Computed values

[harmonic transition-state theory on optB88-vdW//rev-vdW-DF2] step from cyclo[C(CH2CH3)CHCH(O)CHCH]* and O* (initial state) to cyclo[C(CHCH3)CHCH(O)CHCH]* and OH* (final state) on the Ru(10-11) facet (remark: the same calculation in rev-vdW-DF2 missed its lab check on barriers): base-10 logarithm of the per-site forward rate constant in s⁻¹ at 200 °C and unit coverages = -0.1, base-10 logarithm of the per-site forward rate constant in s⁻¹ at 300 °C and unit coverages = 2.2, base-10 logarithm of the per-site forward rate constant in s⁻¹ at 400 °C and unit coverages = 3.8, base-10 logarithm of the per-site reverse rate constant in s⁻¹ at 300 °C and unit coverages = 2.7
[scalar-relativistic r²SCAN] two-atom system of uncharged Li and Ba in free space, lowest electronic state found, relative to the separate atoms (remark: not checked against measurements): pair potential V(r) at r = 0.1 Å = 11098.0 eV, pair potential V(r) at r = 0.125 Å = 7682.5 eV, pair potential V(r) at r = 0.15 Å = 5622.6 eV, pair potential V(r) at r = 0.2 Å = 3319.0 eV, pair potential V(r) at r = 0.25 Å = 2093.0 eV, pair potential V(r) at r = 0.3 Å = 1388.4 eV
[LAK on r²SCAN geometries] amorphous indium gallium zinc oxide with an atomic ratio of In:Ga:Zn = 1:4:1, In atom (bonded to 5 O; 3.96 Å from the defect) at an O vacancy (charge +2; the missing O was bonded to 1 In and 2 Ga; nearest metals Ga at 2.1 Å, Ga at 2.3 Å, Ga at 2.5 Å, In at 2.9 Å and Ga at 2.9 Å) (remark: such values missed their lab check, which had only other elements; a learned potential made the glass): ¹¹⁵In C_Q = -240 MHz
[LDA] α-PbO2-type (TiO2)_16 cell with 2 × B_Ti and 1 × V_O, lowest arrangement found, stress-free (remark: the same calculation in r2SCAN+rVV10 missed its lab check; these methods wrongly put other TiO2 phases below rutile; the α-PbO2-type cell's phonons weren't tested): energy difference ΔE relative to the rutile structure = 7.4 meV per formula unit